With a mean-field microkinetic model on rev-vdW-DF2 (worse than guessing on published processes), we obtain for thermal ALD of Cu on Cu(111) from Cu(hfac)2, then O2, then H2 (doses: 10 Pa for 2 s then 100 Pa for 10 s then 100 Pa for 10 s, with 5 s purges, hfac: hexafluoroacetylacetonate) (remark: this model missed its lab check; the precursor already loosens a ligand as it lands; the model has no sink for the precursor's carbon, so any that stays limits growth; saturation is unsure, as dense layers rebuild the surface; self-limited growth, with solid C favoured) a net per-cycle Cu growth at 200 °C of 0.88 atoms/nm² and a net per-cycle Cu growth at 300 °C of 2.3 atoms/nm².